crystal  symmetry  case  functional  remark  workfunction [eV]
Au2CuSc3Zn3(10-10) surface  P-62m  6.1 Å film  PBEsol  -  3.56
AuHf2Pd2  -  (001) thin film, about 10 Å thick (on the ordered crystal's own axes), with Ag for the outermost Au  PBEsol  -  4.27
Mg2Sr3(110) surface  P4/mmm  11.8 Å film  MS-PBEl  -  2.64
Ag9Cu  P4/m  (110) surface, 4.5 Å film  r2SCAN+D3(BJ)-ATM+SOC  doubtful: the k-mesh, or the interpolation on it, may be too coarse  4.07
Bi3SbSc4(110) surface  P2/c  10.6 Å film  r2SCAN+SOC  -  4.15
Au2Sn3(10-11) surface  R-3c  8.8 Å film  r2SCAN+SOC  -  4.38
FePd2O6  -  Pt substituting for Pd in a sheet, 1 in 8  PBEsol  doubtful  6.77
tin (Sn)  -  (110) thin film, about 8 Å thick, with Bi for the outermost Sn  PBEsol  -  4.04